| Compound | Case | Theory | Remark | Result |
|---|---|---|---|---|
| amorphous In-Ga-Zn oxide (In:Ga:Zn = 2:1:3) | O atom (bonded to 1 In and 3 Zn; to 4 Zn without the defect; 2.99 Å from the defect) at an O vacancy holding one H (charge -1; as H on metal; the missing O was bonded to 1 Ga and 3 Zn; nearest metals Ga at 1.8 Å, Zn at 1.9 Å, Zn at 2.5 Å, Zn at 2.9 Å and Zn at 3.3 Å) | HSE06 on r²SCAN geometries | such values missed their lab check; a learned potential made the glass; it may ionize in a larger cell; metals trap two of the electrons, and in HSE06 such forms are almost never as stable as charge +1 | quadrupole coupling C_Q of ¹⁷O -2.82 MHz |
| Mg-for-Si substitution at one site 4.5 Å below the Si-terminated hexagonal MoSi2(10-11) surface | - | BEEF-vdW on rescaled rev-vdW-DF2 geometries | the same calculation in rev-vdW-DF2 missed its lab check on pure metals | substitution energy (Mg taken from solid Mg, Si returned to solid Si) 1.37 eV |
| amorphous In-Zn oxide (In:Zn = 2:1) | In atom (bonded to 5 O at 2.06 to 2.35 Å), defect-free, quenched sample 5 | LAK on r²SCAN geometries | such values missed their lab check, which had only other elements; a learned potential made the glass | quadrupole coupling C_Q of ¹¹⁵In -210 MHz |
| α-quartz SiO2(0001) with 9.7 geminal silanols per nm² | C atom (in C4H12N, which has no bond to the surface; bonded to 3 H and C; one of 2 alike) of reacted HNEt2 (turned into C4H12N (with H from the slab, with no bond to the surface)), coverage 0.70 per nm² | HSE06 ΔSCF on r²SCAN+rVV10 geometries | its lab check passed, but had no case like this; other products may be lower | core-level C 1s binding energy (from the vacuum level of the adsorbate-free surface, calibrated to one measured line) 291.04 eV |